H2S adsorbed on fluorinated α-Al2O3(0001), with 5.1 terminal F and 5.1 bridging F per nm², coverage 0.73 per nm², intact / r²SCAN+rVV10 / shortest S(adsorbate)-Al(surface) bond length 2.51 Å / maximum adsorption-induced S–H bond length change 0.004 Å